Computed values

Compound; Space group; System; Functional; Electron-phonon resistivity at 300 K [μΩ·cm]
Ni₂ScCaAs₂; P-3m1; at the lattice parameters of CaYNi₂As₂; DFT (r2SCAN); 26